Simulation summary

ordered Ga₀.₅Al₀.₅N (P3m1), -1.5% [11̄00] uniaxial strain, lateral dimensions fixed by GGA-PBEsol -> total energy per atom referenced to zero strain 2.918 meV/atom, uniaxial tensile stress (negative in compression) -5.557 GPa
NaHF2 (R-3m), -3.6% uniaxial strain along [0001] by optB86b-vdW -> total energy per atom referenced to zero strain 3.738 meV/atom, uniaxial tensile stress (negative in compression) -2.630 GPa